Computed values

SiO adsorbed on the Si-terminated Mo3Si(110) surface by rev-vdW-DF2 (remark: this method missed its lab check) → ΔE_ads (negative for stable adsorption) -2.70 eV, formation energy referenced to gas-phase H2O, SiH4 and H2 -1.39 eV
a shorted capacitor of wurtzite AlN (0001) between N-ended MoN(0001) electrodes, 8 cation planes thick, NiAs-type MoN strained to fit the film, abrupt single-domain model by PBEsol on r2SCAN+rVV10 geometries (remark: the same calculation in r2SCAN+rVV10 missed its lab check; an electrode reconstructed; includes any change in the interface's bonding) → switching-induced shift of the electron injection barrier (P away from minus toward the electrode) -0.71 eV
amorphous Na2Si2O5, reaction Si-O + H2O → Si-OH + H-O of one molecule with one Si-O bond, at one 1.63 Å bond picked as typical, with the attacked Si bonded to 4 O, and the leaving O to 2 Si and 1 Na at angles of 117° and 122° to the bond, in the product by r2SCAN+rVV10 (remark: a learned potential made the glass; other bonds change too) → Bader charge on the attacked Si atom 3.28 e, Bader effective charge of the departing O atom -1.56 e, Bader effective charge of the O atom originating from the molecule -1.42 e, transferred-H Bader charge 0.68 e
alpha-quartz SiO2, complex formed by B on the Si site and an O vacancy, charge 0, C1 symmetry by RPBE at r2SCAN's lattice → average B–O bond length over 3 bonds to the defect B 1.379 Å
Y5Ni2Bi (I4/mcm), r2SCAN structure by HSE06 + Boltzmann transport with a constant mean free path (remark: not checked against measurements) → transverse ordinary magnetoresistance Δρ/ρ0 (three-axis mean, B × mean free path = 100 T·nm) 6.0 %, transverse ordinary magnetoresistance Δρ/ρ0 (three-axis mean, B × mean free path = 1000 T·nm) 120 %, longitudinal orbital magnetoresistance Δρ/ρ at Bℓ = 100 T nm, averaged over three axes 3.1 %, longitudinal orbital magnetoresistance Δρ/ρ at Bℓ = 1000 T nm, averaged over three axes 34 %
reaction Mo(CH3NCH2)(N(CH3)2)* → Mo(N(CH3)2)* + CH3NCH2* on Mo(111) by harmonic transition-state theory on rev-vdW-DF2 (remark: this method missed its lab check on barriers) → lg(k_fwd/s⁻¹) at 200 °C 6.5, lg(k_fwd/s⁻¹) at 300 °C 7.7, lg(k_fwd/s⁻¹) at 400 °C 8.6, log10 of the reverse rate coefficient in s⁻¹ per surface site at 300 °C, for unit coverages of the reacting species 7.1
substitutional O_N in a TiN(111)/o-Hf0.5Zr0.5O2/TiN(111) stack, 1.2 Å inside the electrode from interface 1, at a site bonded to 6 Ti, 6.3×10¹³ per cm² by LAK (remark: one site in one model; far spins add noise; not checked against measurements) → defect formation energy, EF set by the metal electrode, μ from the total energies of the O2 and N2 molecules -1.40 eV
layered hexagonal GaN alloyed with B (8.33% of the cation sublattice), flat layers imposed, clamped to the wurtzite phase's (0001) plane at 0% biaxial strain, one quasi-random Ga44B4N48 cell by r2SCAN+rVV10 → average effective coordination number of Ga 3.2, average bond distance of Ga to its bonded neighbors 1.860 Å, average effective coordination number of B 3.0, average bond distance of B to its bonded neighbors 1.481 Å, average effective coordination number of N 2.7, average bond distance of N to its bonded neighbors 1.767 Å
melt-quenched amorphous InGaZnO4 (quench rate 270 K/ps), O atom (neighbours Ga at 1.82 Å (which has 3 O), Ga at 1.82 Å (5 O), In at 2.54 Å (6 O); 2.67 Å from the defect) at an O vacancy holding one H (charge -1; as H on metal; the missing O was bonded to 1 In and 2 Ga; nearest metals Ga at 1.7 Å, Ga at 1.8 Å, In at 2.5 Å, Ga at 3.4 Å and Zn at 3.4 Å) by r2SCAN ΔSCF (remark: not checked against measurements; a learned potential made the glass; metals trap two of the electrons, and in HSE06 such forms are almost never as stable as charge +1; includes a lasting rearrangement of the glass; without the cell's charged background, about 0.2 eV higher per unit of positive charge) → XPS chemical shift ΔEb of the O 1s level relative to its mean in the defect-free film -0.22 eV
rocksalt-structured Zn0.67Mg0.33O with substitutional Sr at a cation fraction of 8.33%, stress-free, one quasi-random Zn28Mg16Sr4O48 cell by HSE06 on r2SCAN+rVV10 geometries (remark: not checked against measurements) → VBM position with the wurtzite VBM as zero, anion-aligned 0.30 eV, ΔEc relative to wurtzite (anion-aligned) 0.44 eV
Ti substitution at W paired with a neighbouring H adatom, free-standing 2D 2H-WSe2 by HSE (remark: the same atoms are lower as another defect; such sites, shapes and spins missed their lab check) → shortest Ti–H bond length, charge state +1 1.88 Å, Bader net charge on titanium in charge state +1 1.57 e, shortest H–Se bond length, charge state +1 1.61 Å, Bader net charge on hydrogen in charge state +1 -0.08 e, overall spin moment when the charge is 0 1 Bohr magnetons, shortest Ti–H bond length, charge state 0 1.89 Å
the gas-phase dissociative ionization e⁻ + RhClBr → RhBr + Cl⁺ + 2 e⁻ by r2SCAN-D4//ωB97X-D3(BJ) (remark: not checked against measurements) → thermochemical reaction threshold ΔE(0 K) 16.44 eV
gaseous ZrHCl2⁻, triplet, anion of: dichlorohydridozirconium by PBE0-D3(BJ)//ωB97X-D3(BJ) (remark: the singlet is spin-contaminated, so the true gap may differ much; a ground state's spin is unsure) → singlet–triplet splitting ΔEST (singlet minus triplet, no ZPE) 0.13 eV
wurtzite AlN with 2.08% Be on the cation sublattice and 2.08% O on the anion sublattice, stress-free, one quasi-random Al47BeN47O cell by HSE → ε⊥^S (static, E ⊥ c) 7.73, static dielectric tensor component ε33 at fixed strain 9.12
Ti(N(CH3)2)(ads) on TiN(100) (N/Ti-terminated) by RPBE//rev-vdW-DF2 (remark: the same calculation in rev-vdW-DF2 missed its lab check) → formation energy relative to Ti(s), CH4(g), NH3(g) and H2(g) 3.54 eV
H2S on AlN(10-10) with every top Al capped by one NH2 and every top N capped by one H, coverage 1.08 per nm², reacted: split into SH (unbound) and H (on N), 1 S-H bond opened by r2SCAN+rVV10 (remark: not checked against measurements; other products may be lower) → adsorption energy with surface reaction, referenced to the gas-phase molecule (exothermic negative) -0.65 eV
P-substituted SnO2 (P42/mnm, Sn-site dopant fraction x = 6.25%, N_P = 1.7×10²¹ cm⁻³), periodic array of neutral dopants, at the undoped r2SCAN lattice, no spin-orbit coupling by HSE06 on r2SCAN geometries (remark: not checked against measurements) → VBM shift upon doping, with host-core alignment 0.142 eV, unfolded weight at the valence band edge Ev 87 %, VBM weight on P 0.0 %, doping-induced conduction band edge shift (aligned at the host cores) -0.478 eV, spectral weight retained by the conduction band edge 95 %, fraction of the conduction band edge state on phosphorus 3.8 %
hydroxylated monoclinic HfO2(-111), with 2.3 terminal OH and 2.3 bridging OH per nm², surface O atom (bonded to 2 Hf, and to Hf of the adsorbate; 0.6 Å below the adsorbate-free surface's top heavy atom) beside the adsorbed product of the step O-H* + HfI4 → O-HfI3* + HI, coverage 0.76 per nm² by r2SCAN on r2SCAN+rVV10 geometries (remark: the product may have lower forms) → ground-state Bader charge of O -1.27 e, q_Bader(O) with the core hole (hole charge included) -0.78 e
Al5Mo (R-3c), Al vacancy by PBEsol + transition-state theory with r2SCAN vibrations (remark: the same calculation in r2SCAN missed its lab check on diffusion in compounds) → log₁₀ of the defect's own diffusivity parallel to c (cm²/s, not multiplied by defect concentration) at 300 °C -7.8
thermal ALD of Ru on Ru(0001) using RuF5 and H2, doses: 10 Pa for 2 s then 100 Pa for 10 s, with 5 s purges by a mean-field microkinetic model on rev-vdW-DF2 (worse than guessing on published processes) (remark: this model missed its lab check; by-products leave only because the model's crowding weakens their binding; the window has gaps; near this end, the outcome rests on a by-product's vapour pressure, which is very unsure) → ALD window lower temperature limit, 50–400 °C scan 100 °C
the aqueous conversion of [Zn(C3H10N2)(H2O)4]²⁺ (octahedral, singlet, ligand bound by 2 amine N) to [Zn(C3H10N2)(H2O)2]²⁺ (tetrahedral, singlet, ligand bound by 2 amine N), balanced by liquid water; ligand, in any protonation state: 1,3-diaminopropane by r2SCAN-D4/SMD//B3LYP-D4 with no outer waters (remark: not checked against measurements) → ΔG° at 25 °C 11.0 kJ mol⁻¹
reaction Ir(acac)(CO)2(g) + 3 HCOOH(g) → Ir(s) + 10 CO(g) + 13/2 H2(g), acac: acetylacetonate by optB88-vdW//rev-vdW-DF2 (remark: this method missed its lab check, putting depositions too far uphill) → ZPE-uncorrected reaction energy (electronic energies only) 11.29 eV, ΔrG at 200 °C, pi = 1 bar for every gas 1.08 eV, ΔrG at 300 °C, pi = 1 bar for every gas -0.65 eV, ΔrG at 400 °C, pi = 1 bar for every gas -2.40 eV
periodic anatase TiO2/HfO2 (001) heterostructure, 3 and 1 cation planes in turn, stress-free, space group C2, the ideal anatase cell's axes a ≤ b by PBEsol on r2SCAN+rVV10 geometries (remark: not checked against measurements; its symmetry isn't settled) → average oxygen Born charge along a -3.06 e, mean Born effective charge Z*bb of O -3.06 e, avg. O Born effective charge (BEC, cc component) -2.72 e
cubic ZrN (zirconium nitride) (Fm-3m, No. 225), W on the Zr site, rich limits set by the pure elements or spontaneous vacancies, ignoring other compounds by PBEsol on r2SCAN geometries (remark: not checked against measurements) → W impurity formation energy in the Zr-rich limit, referenced to bulk W 3.31 eV, W impurity formation energy in the N-rich limit, referenced to bulk W 0.34 eV
interstitial O in amorphous In-Ga-Zn oxide (In:Ga:Zn = 1:1:4), at a site where it rests at charge 0 as a peroxide ion, with O bonded to Zn at 1.94 Å, Zn at 1.94 Å, In at 2.54 Å, and O bonded to In at 2.12 Å, Zn at 2.21 Å by DD-PBE0 (remark: a learned potential made the glass; not checked against measurements, and a related check on crystals missed; a single hole may be bound too weakly; one site in one model; a lower form of another sort isn't counted) → acceptor level (0/-) below Ec 0.88 eV, double acceptor level (-/2-) below Ec 1.86 eV, acceptor level (0/-) above Ev 2.37 eV, double acceptor level (-/2-) above Ev 1.38 eV
diamond cubic Si (Fd-3m), interstitial Hf, charge +2, spin 1, about C3v symmetry, nucleus: Hf with 10 Si at 2.52 to 2.85 Å, part of the defect and with the most spin by PBEsol on HSE06 geometries (remark: the ground state is unsure) → atomic spin population (Voronoi partitioning) 0.359 electrons
gas-phase dissociative ionization e⁻ + AlH3(thf) → AlH2(thf)⁺ + H + 2 e⁻, thf: tetrahydrofuran by ωB97M-V//ωB97X-D3(BJ) (remark: not checked against measurements) → thermochemical reaction threshold ΔE(0 K) 8.66 eV
a free-standing (101) film of 4 cation layers cut from anatase (I41/amd) TiO2, 2×1 cell, with 5 H2O taken up on each face per 39 Å² cell by r2SCAN+rVV10 (remark: not checked against measurements) → surface excess stress parallel to the cell edge of length 7.55 Å (positive values indicate tension) 0.85 N/m, in-plane surface stress normal to the 7.55 Å lattice vector (positive = tensile) 0.33 N/m, magnitude of the surface shear stress along the 7.55 Å cell edge 0.36 N/m
reactant-side complex (gas-phase protolysis, BCl3 + H2O2 → BCl2OOH + HCl), singlet by ωB97X-D3(BJ) → distance between the H and Cl atoms that become bonded in the reaction 2.22 Å, H-Cl Mayer bond order (bond formed by the reaction) 0.10
gaseous C(OH)2⁻, doublet, in loosely held pieces, anion of: dihydroxocarbon by ωB97X-D3(BJ) → Hirshfeld partial charge on carbon -0.12 e, Hirshfeld spin population on the C atom 0.59
reaction PtBr4(g) + e⁻ → PtBr3(g) + Br⁻(g) by B2GP-PLYP-D3(BJ)//ωB97X-D3(BJ) (remark: not checked against measurements; a ground state's spin is unsure) → thermochemical reaction threshold ΔE(0 K) -1.48 eV
[Cu(NH3)(H2O)2]⁺ = [Cu(NH3)(OH)] + H2O + H⁺ (aqueous) by DLPNO-CCSD(T)/CBS//B3LYP-D4 plus ωB97M-V/SMD solvation with no outer waters and a literature proton hydration energy (remark: the same calculation in ωB97M-V/SMD missed its lab check; the method's mean absolute error on like measurements is 4.4 log units) → pKa (25 °C) 5.4